Computed values

Within SevenNet-l3i5 (machine-learned potential), Hg2Zn3Te5 (I-4m2) ((001) in-plane biaxial strain of +1.5%) is found to have an energy relative to the unstrained cell of 1.833 meV/atom and a mean in-plane stress, positive in tension of 0.602 GPa.

tetragonal scheelite BiVO4 (uniaxial strain ε = -3% along [001]) was studied in PET-OMAD-S (machine-learned potential), where its energy relative to the unstrained cell equals 4.559 meV/atom and its uniaxial stress, positive in tension equals -3.859 GPa.

Within PET-OMat-S (machine-learned potential), HfTiZr4Si4 (P4/m) (-2% biaxial strain in the (001) plane) is found to have an energy relative to the unstrained cell of 10.24 meV/atom and a mean in-plane stress, positive in tension of -4.693 GPa.

brownmillerite-type Sr2In2O5 (ε = -1.5% along [010], all other strain components zero) was studied in r²SCAN, where its energy relative to the unstrained cell equals 2.317 meV/atom and its uniaxial stress, positive in tension equals -2.841 GPa.

Within PET-OMat-S+D3(BJ) (machine-learned potential), Ba6SSe3Te2 (C2/m) ((100) in-plane biaxial strain of -1.6%) is found to have an energy relative to the unstrained cell of 6.119 meV/atom and a mean in-plane stress, positive in tension of -1.704 GPa.

Within r²SCAN+D3(BJ)-ATM, Ca3GeO (Imma) (+2% uniaxial strain along [100]) is found to have an energy relative to the unstrained cell of 3.231 meV/atom and a uniaxial stress, positive in tension of 2.489 GPa.

Within r²SCAN, Cd6S2SeTe3 (Cm) (+2% equibiaxial strain in (001), other strain components zero) (remark: doubtful) is found to have an energy relative to the unstrained cell of 6.929 meV/atom.

W3Mo3Ni2 (P4mm) (+4.5% shear, axes [001] and [110]) was studied in EAM (force field), where its energy relative to the unstrained cell equals 7.188 meV/atom and its shear stress equals 3.256 GPa.

Within GGA-PBEsol, SnGeSe2 (C2/m) (uniaxial strain ε = +1% along [0001]) is found to have an energy relative to the unstrained cell of 0.489 meV/atom and a uniaxial stress, positive in tension of 0.689 GPa.

Ga2Al4AsBi5 (P3m1) (+2% biaxial strain in the (11-20) plane) was studied in r²SCAN, where its energy relative to the unstrained cell equals 6.824 meV/atom and its mean in-plane stress, positive in tension equals 1.855 GPa.

In3Ga4P4As3 (R3m) (-4.5% equibiaxial strain in (0001), other strain components zero) was studied in SevenNet-l3i5 (machine-learned potential), where its energy relative to the unstrained cell equals 45.22 meV/atom and its mean in-plane stress, positive in tension equals -7.136 GPa.

Within GGA-PBEsol, Bi2S3 (Pccn) ((001) in-plane biaxial strain of +1.6%) is found to have an energy relative to the unstrained cell of 2.681 meV/atom and a mean in-plane stress, positive in tension of 1.000 GPa.

Within PET-MAD-S 1.6+D3(BJ) (machine-learned potential), Al5PSb4 (R3m) (+1.5% equibiaxial strain in (0001), other strain components zero) is found to have an energy relative to the unstrained cell of 5.239 meV/atom and a mean in-plane stress, positive in tension of 1.960 GPa.

Within PET-OMat-S (machine-learned potential), Mn2Ga3 (P-3m1) (-2.4% biaxial strain in the (0001) plane) is found to have an energy relative to the unstrained cell of 12.40 meV/atom and a mean in-plane stress, positive in tension of -5.598 GPa.

Within SevenNet-l3i5 (machine-learned potential), Ba4Ta2O9 (P63/m) (+1.2% uniaxial strain along [1-100]) is found to have an energy relative to the unstrained cell of 0.714 meV/atom and a uniaxial stress, positive in tension of 1.064 GPa.

Sr2AgHgBi2 (P3m1) ((0001) in-plane biaxial strain of -1.5%) was studied in MACE-MPA-0 (machine-learned potential), where its energy relative to the unstrained cell equals 2.007 meV/atom and its mean in-plane stress, positive in tension equals -0.695 GPa.